DFT results

ZnO, P substitutional on O, total magnetic moment 0 μB for q = +1 and 1 μB for q = 0 / DD-r2SCAN (remark: one charge is never the lowest (negative U); a lower electronic state was found; one vibration describes it poorly; from an extrapolated curve; such values missed their lab check) / Huang–Rhys factor for lattice relaxation after the charge-state change +1 → 0, evaluated in charge state 0: 86
α-quartz SiO2 in P3221, Mg on Si's site next to a vacancy of O, net spin 0 μB at charge 0 and 1 μB at charge -1, in a metastable form at charge 0 / r²SCAN (remark: it has rearranged away from the named sites; one vibration describes it poorly; such values missed their lab check) / Huang–Rhys factor for lattice relaxation after the charge-state change -1 → 0, evaluated in charge state 0: 74 / accepting-mode phonon energy ħΩ for charge state 0, along the 0/-1 configuration coordinate: 25 meV / Huang–Rhys factor for lattice relaxation after the charge-state change 0 → -1, evaluated in charge state -1: 77 / accepting-mode phonon energy ħΩ for charge state -1, along the 0/-1 configuration coordinate: 34 meV / emission FWHM at 0 K for hole capture in charge state -1: 0.59 eV